DFT results

r2SCAN predicts that CdFeS2 (I-42d) has a ΔE_f of -0.63 eV per atom.
r2SCAN+rVV10 predicts that Au2BaS4Si (I222) has a density of 5.95 g cm⁻³, an E_compound − E_competing phases of 28 meV/atom and a cohesive energy of the solid of 4.35 eV per atom.
r2SCAN+U predicts that CeO4P (C2/m) (remark: the magnetic order is undecided) has a magnetic moment per atom of 0.00 μB/atom.
r2SCAN predicts that Ir2Li3Os (P63/mmc) has a ΔE_f of -0.11 eV per atom.
HSE06 gives diamond (C) a theoretical E_g of 5.32 eV. Experiment gives it a band gap of 5.45 eV (diamond, undoped).
a learned potential, which relaxed it where DFT didn't predicts that K2O10Os3 (I4/mmm) has a volume of the structure optimised with an ML potential alone of 11.55 Å³ per atom, a formation energy from geometry optimization with a machine learning interatomic potential alone of -1.105 eV per atom and an energy above the convex hull after relaxation with a machine-learned potential alone of 126 meV/atom.
G0W0 from r2SCAN gives BaCl6Sn (P63/m) (start: r²SCAN) a smallest direct energy gap from single-shot GW with r²SCAN orbitals and eigenvalues of 5.41 eV and a direct QP gap minus fundamental QP gap (G_0W_0 from r2SCAN) of 0.02 eV.
r2SCAN gives Mn2FeZnC (P4/mmm) a magnetic moment per atom of 0.00 μB/atom.
r2SCAN+rVV10 gives BLiO2 (I-42d) a density of 2.92 g cm⁻³, an E_compound − E_competing phases of -42 meV/atom and a cohesive energy of the solid of 6.01 eV per atom. In the lab, BLiO2 (P21/c) shows a density of 2.18 g/cm³.
r2SCAN predicts that CsFe2O4 (P6322) has a maximum local magnetic moment of 3.12 μ_B, a net magnetization of 0.00 T and a lowest energy among non-FM spin configurations, referenced to FM of -323 meV per magnetic atom.
HSEsol gives S2TeTl2 (Cmc21) a theoretical E_g^dir of 0.94 eV, a theoretical band gap with SOC of 0.60 eV, a density of 7.13 g cm⁻³ and an E_compound − E_competing phases of 18 meV/atom.
HSE06 gives CuNaS2 (C2/m) a density of 2.95 g cm⁻³ and an E_compound − E_competing phases of 95 meV/atom.
r2SCAN gives CdF3Na (Pna21) a theoretical E_g^dir of 4.18 eV.
r2SCAN predicts that Pb3TeZr5 (P63/mcm) has a magnetic moment per atom of 0.00 μB/atom.
r2SCAN+U gives Li3V2Si2O10 (Cm) a density of 3.13 g cm⁻³ and an E_compound − E_competing phases of 44 meV/atom.
r2SCAN gives Os3V3W2 (P-4m2) a density of 15.77 g cm⁻³, an E_compound − E_competing phases of 69 meV/atom, a cohesive energy of the solid of 6.96 eV per atom and a Fermi-level density of states of 0.77 per eV per atom.